At the PBEsol on rescaled r2SCAN geometries level, (111) cleavage of cubic indium monoarsenide [F-43m] (cut with steps, periodic cell with sides 8.64 and 8.64 Å and included angle 60°) (remark: not checked against measurements; may depend on the slab's thickness) shows a relaxed work of separation W_sep for the lowest-energy structure found with r2SCAN (both surfaces combined) of 1.286 J m-2.

According to r²SCAN, decohesion at a (111) layer of nickel atoms substituting for gold in cubic gold [Fm-3m] (Γ_Ni = 3.39 nm⁻² (1 per 4 primitive 2D cells), cell charge q = 0, cleaved between atomic planes spaced by 2.38 Å) (remark: not checked against measurements) has an ideal work of separation to form two relaxed surfaces of 2.01 J m-2.

According to r2SCAN+rVV10 on r2SCAN geometries, (10-11) cleavage of hexagonal rhenium [P63/mmc] (fracture between adjacent planes of atoms initially 1.75 Å apart) (remark: not checked against measurements; in r2SCAN the structure is unstable, or nearly so, even before it's strained) has a Griffith work of fracture after relaxation in a 1×1 in-plane cell (both fracture surfaces together) of 8.02 J m-2, an ideal work of separation W_sep to create two unrelaxed surfaces of 8.22 J m-2 and an ideal cleavage strength (rigid separation, estimated at the opening where the r2SCAN stress peaks) of 50.8 GPa.

At the r²SCAN level, cleavage on the (111) plane of CdS [F-43m] (cut between atomic planes 2.54 Å apart, with Cd outermost on one side and S on the other) (remark: not checked against measurements; may depend on the slab's thickness) shows a Griffith work of fracture after relaxation in a 1×1 in-plane cell (both fracture surfaces together) of 2.31 J m-2, an ideal work of separation W_sep to create two unrelaxed surfaces of 2.42 J m-2 and an unrelaxed work of separation per bond broken of 2.26 eV.

At the r²SCAN level, (211) cleavage of cubic common salt [Fm-3m] (cleavage across an interplanar gap of 1.14 Å, exposing Na and Cl atoms on each side) (remark: not checked against measurements; may depend on the slab's thickness) shows a Griffith work of fracture after relaxation in a 1×1 in-plane cell (both fracture surfaces together) of 1.084 J m-2.

At the PBEsol on rescaled r2SCAN geometries level, (100) cleavage of orthorhombic disilicon dinitride oxide [Cmc21] (sinoite structure (c < b < a), cut through one atomic plane, its atoms split between the two halves, symmetric O termination) (remark: not checked against measurements; may be of another magnetic state; may depend on the slab's thickness; the clean faces are a reconstruction, which may need heat to form; the slab may have begun to change phase, so it may depend on the thickness) shows a Griffith work of fracture after relaxation in a 1×1 in-plane cell (both fracture surfaces together) of 4.08 J m-2.

According to r2SCAN+rVV10 on r2SCAN geometries, (111) cleavage of cubic boron monoarsenide [F-43m] (cleaved between atomic layers 2.07 Å apart, one surface B-terminated and the other As-terminated) (remark: not checked against measurements; may depend on the slab's thickness) has a Griffith work of fracture after relaxation in a 1×1 in-plane cell (both fracture surfaces together) of 4.41 J m-2 and an ideal work of separation W_sep to create two unrelaxed surfaces of 4.84 J m-2.

At the PBEsol on rescaled r2SCAN geometries level, (101) cleavage of monoclinic hafnium(IV) oxide [P21/c] (baddeleyite polymorph, lattice parameters a < b < c, monoclinic angle 100°, split between atomic planes spaced by 1.10 Å to give two oxygen-terminated surfaces) (remark: not checked against measurements) shows a Griffith work of fracture after relaxation in a 1×1 in-plane cell (both fracture surfaces together) of 3.52 J m-2, an ideal work of separation W_sep to create two unrelaxed surfaces of 5.19 J m-2 and an ideal cleavage strength (rigid separation, estimated at the opening where the r2SCAN stress peaks) of 36.9 GPa.